1. Ba2ZrTiO6 (Fm-3m), -1.5% uniaxial strain along [111]: r²SCAN (remark: doubtful) hole effective mass m_h* harmonically averaged over directions 1.249 m₀